According to HSE06@PBE, a sheet of CdI2 has an electron affinity of 3.58 eV.